{"formula": "Si3Ge(112) [diamond structure (110)] with a LiBr(100) overlayer, coincidence cell 3", "xc": "r2SCAN+rVV10", "work of separation W_sep [J m⁻²]": 0.194, "shortest interatomic distance across the interface [Å]": 3.04, "potential step due to the interface dipole [eV]": -0.225}
{"formula": "NbB2(0001) with a TaS2(0001) overlayer, coincidence cell 3", "xc": "r2SCAN+rVV10", "work of separation W_sep [J m⁻²]": 2.98, "shortest interatomic distance across the interface [Å]": 2.44, "contact potential difference [eV]": 1.43}
{"formula": "Ag on Si(111)", "xc": "r2SCAN", "interfacial energy γ [J m⁻²]": 0.678}
{"formula": "Pmn21 Ag3PSe4(010) on F-43m AlP(111)A", "xc": "r2SCAN+rVV10", "work of separation W_sep [J m⁻²]": 1.03, "shortest interatomic distance across the interface [Å]": 2.40, "potential step due to the interface dipole [eV]": 0.423}
{"formula": "Ta on Cd2SeTe(001)", "xc": "r2SCAN", "interfacial energy γ [J m⁻²]": 0.328}
{"formula": "Hf4Ga2N", "sg": "P4/mmm", "case": "(110) surface", "xc": "r2SCAN", "workfunction [eV]": 3.66}
{"formula": "Bi2SiO5(100) covered by RbF(100)", "xc": "r2SCAN+rVV10 with HSE06 band edges", "E_v(film) - E_v(substrate) [eV]": -1.88, "E_c(film) - E_c(substrate) [eV]": 2.12}
{"formula": "Ge in Cu at 550 K", "xc": "r2SCAN", "GB segregation free energy [eV]": -0.393, "E_seg,min [eV]": -0.565, "excess volume per solute atom [Å³]": 3.68}